At the EAM (force field) level, MoPt₇ in P-6m2 shows a G_VRH of 53.80 GPa, an E_VRH of 150.6 GPa, an elastic stiffness constant C11 of 360.4 GPa, an elastic stiffness constant C12 of 234.1 GPa, an elastic stiffness constant C13 of 183.2 GPa and an elastic stiffness constant C33 of 336.9 GPa. According to SevenNet-0 (machine-learned potential), BaCu₂O₃ in Cmmm has a G_VRH of 40.14 GPa, an E_VRH of 105.0 GPa, a Poisson's ratio (Voigt–Reuss–Hill average) of 0.308, a polycrystalline longitudinal sound velocity of 5.084 km/s, a vt (polycrystal) of 2.678 km/s and an elastic Debye temperature θD of 357.9 K. According to PET-OMat-S (machine-learned potential), Co₂Pt₂Cu in Imm2 has a G_VRH of 68.47 GPa, an E_VRH of 183.8 GPa, a Poisson's ratio (Voigt–Reuss–Hill average) of 0.343, a polycrystalline longitudinal sound velocity of 4.457 km/s, a vt (polycrystal) of 2.181 km/s and an elastic Debye temperature θD of 308.7 K. According to MACE-MPA-0 (machine-learned potential), CuPtO₃ in R-3 has a G_VRH of 28.66 GPa, an E_VRH of 78.30 GPa, an elastic stiffness constant C11 of 198.5 GPa, an elastic stiffness constant C12 of 85.38 GPa, an elastic stiffness constant C13 of 67.82 GPa and an elastic stiffness constant C33 of 100.0 GPa. According to PET-OMat-S (machine-learned potential), Ta2Nb3Ti2 in R-3m has a G_VRH of 18.96 GPa, an E_VRH of 54.53 GPa, an elastic stiffness constant C11 of 172.4 GPa, an elastic stiffness constant C12 of 131.4 GPa, an elastic stiffness constant C13 of 137.3 GPa and an elastic stiffness constant C33 of 168.4 GPa. At the PET-OMat-S (machine-learned potential) level, Cu₇Ni in Fm-3m shows a G_VRH of 55.58 GPa, an E_VRH of 148.6 GPa, a maximum phonon frequency at Γ (simulation cell) of 259.9 cm⁻¹, a Poisson's ratio (Voigt–Reuss–Hill average) of 0.337, a polycrystalline longitudinal sound velocity of 5.016 km/s and a vt (polycrystal) of 2.486 km/s. At the PET-OMat-S (machine-learned potential) level, Al₂TeSe₂ in P1 shows a G_VRH of 17.38 GPa, an E_VRH of 41.89 GPa, a Poisson's ratio (Voigt–Reuss–Hill average) of 0.205, a polycrystalline longitudinal sound velocity of 3.445 km/s, a vt (polycrystal) of 2.098 km/s and an elastic Debye temperature θD of 225.7 K. According to SevenNet-l3i5 (machine-learned potential), ZrCo5 in F-43m has a G_VRH of 58.70 GPa, an E_VRH of 159.6 GPa, an elastic stiffness constant C11 of 258.7 GPa, an elastic stiffness constant C12 of 153.7 GPa, an elastic stiffness constant C44 of 63.20 GPa and a Poisson's ratio (Voigt–Reuss–Hill average) of 0.359. At the SevenNet-0 (machine-learned potential) level, Ir₄Zn₃Sn in I4/mmm shows a G_VRH of 29.50 GPa, an E_VRH of 84.57 GPa, an elastic stiffness constant C11 of 270.7 GPa, an elastic stiffness constant C12 of 162.9 GPa, an elastic stiffness constant C13 of 201.3 GPa and an elastic stiffness constant C33 of 231.3 GPa. At the SevenNet-0 (machine-learned potential) level, RbLiCuSe2 in I-4m2 shows a G_VRH of 9.28 GPa, an E_VRH of 24.21 GPa, an elastic stiffness constant C11 of 39.46 GPa, an elastic stiffness constant C12 of 10.61 GPa, an elastic stiffness constant C13 of 16.41 GPa and an elastic stiffness constant C33 of 23.66 GPa. At the SevenNet-l3i5 (machine-learned potential) level, Zn₃S₂Te in P6₃mc shows a G_VRH of 16.65 GPa, an E_VRH of 45.42 GPa, an elastic stiffness constant C11 of 76.34 GPa, an elastic stiffness constant C12 of 45.48 GPa, an elastic stiffness constant C13 of 39.10 GPa and an elastic stiffness constant C33 of 102.6 GPa. At the DFT (PBEsol) level, CsLuZnF₆ in P312 (keeping the CsScZnF₆ lattice) shows a G_VRH of 11.37 GPa, an E_VRH of 31.32 GPa, an elastic stiffness constant C11 of 65.34 GPa, an elastic stiffness constant C12 of 44.20 GPa and an elastic stiffness constant C13 of 31.02 GPa. At the PET-OMat-S (machine-learned potential) level, Fe₃Ni₅ in P4/mmm shows a G_VRH of 83.56 GPa, an E_VRH of 214.7 GPa, an elastic stiffness constant C11 of 319.1 GPa, an elastic stiffness constant C12 of 36.93 GPa, an elastic stiffness constant C13 of 133.1 GPa and an elastic stiffness constant C33 of 254.7 GPa. According to vdW-DF-cx, ST12 germanium has a G_VRH of 48.29 GPa, an E_VRH of 115.3 GPa, an elastic stiffness constant C11 of 154.1 GPa, an elastic stiffness constant C12 of 25.51 GPa and an elastic stiffness constant C13 of 31.85 GPa. When Ge (Fd-3m) is measured, the shear modulus is 54.6 GPa and the Young's modulus is 132 GPa. According to PET-OMat-S+D3(BJ) (machine-learned potential), ordered Hg₀.₈Mg₀.₂Se₀.₈Te₀.₂ in Imm2 has a G_VRH of 12.71 GPa, an E_VRH of 34.88 GPa, a Poisson's ratio (Voigt–Reuss–Hill average) of 0.372, a polycrystalline longitudinal sound velocity of 2.978 km/s, a vt (polycrystal) of 1.344 km/s and an elastic Debye temperature θD of 145.3 K. According to MACE-MPA-0 (machine-learned potential), Pb₅Se₅O in C2/m has a G_VRH of 10.11 GPa, an E_VRH of 27.08 GPa, a Poisson's ratio (Voigt–Reuss–Hill average) of 0.340, a polycrystalline longitudinal sound velocity of 2.348 km/s, a vt (polycrystal) of 1.157 km/s and an elastic Debye temperature θD of 126.0 K. According to MACE-MPA-0 (machine-learned potential), La₂NAs in P4/mmm has a G_VRH of 48.66 GPa, an E_VRH of 120.3 GPa, an elastic stiffness constant C11 of 140.0 GPa, an elastic stiffness constant C12 of 54.37 GPa, an elastic stiffness constant C13 of 33.54 GPa and an elastic stiffness constant C33 of 160.8 GPa. At the rVV10 level, C5H5I3GaN in P21/c (on the lattice of C5H5Br3GaN) shows a G_VRH of 6.39 GPa, an E_VRH of 17.75 GPa and a Poisson's ratio (Voigt–Reuss–Hill average) of 0.388. At the MACE-MPA-0 (machine-learned potential) level, AgCS3 in R-3c (remark: doubtful: it relaxed to a cell whose proportions differ from the given one's by over 8%) shows a G_VRH of 7.92 GPa, an E_VRH of 22.43 GPa, an elastic stiffness constant C11 of 63.37 GPa, an elastic stiffness constant C12 of 46.02 GPa, an elastic stiffness constant C13 of 34.64 GPa and an elastic stiffness constant C33 of 50.23 GPa. According to PET-OMAD-S (machine-learned potential), half-Heusler HfPtPb has a G_VRH of 52.25 GPa, an E_VRH of 138.4 GPa, an elastic stiffness constant C11 of 189.7 GPa, an elastic stiffness constant C12 of 101.9 GPa, an elastic stiffness constant C44 of 58.70 GPa and a Poisson's ratio (Voigt–Reuss–Hill average) of 0.324. According to SevenNet-0 (machine-learned potential), In₆N₄PAs in P3m1 has a G_VRH of 9.30 GPa, an E_VRH of 26.83 GPa, an elastic stiffness constant C11 of 112.3 GPa, an elastic stiffness constant C12 of 66.87 GPa, an elastic stiffness constant C13 of 59.10 GPa and an elastic stiffness constant C33 of 113.9 GPa. According to PET-OMAD-S (machine-learned potential), Ca₄NiSe₆ in R-3c has a G_VRH of 18.79 GPa, an E_VRH of 48.44 GPa, an elastic stiffness constant C11 of 65.73 GPa, an elastic stiffness constant C12 of 32.42 GPa, an elastic stiffness constant C13 of 18.39 GPa and an elastic stiffness constant C33 of 74.36 GPa. At the r2SCAN meta-GGA level, Cs₅CuO₂Te in P4/mmm shows a G_VRH of 7.21 GPa, an E_VRH of 19.26 GPa, an elastic stiffness constant C11 of 34.42 GPa, an elastic stiffness constant C12 of 8.96 GPa and an elastic stiffness constant C13 of 13.92 GPa. According to MACE-MPA-0 (machine-learned potential), Ta₃Pd₂PtIn₃ in P-62m has a G_VRH of 43.54 GPa, an E_VRH of 119.7 GPa, an elastic stiffness constant C11 of 249.7 GPa, an elastic stiffness constant C12 of 141.9 GPa, an elastic stiffness constant C13 of 139.1 GPa and an elastic stiffness constant C33 of 154.2 GPa.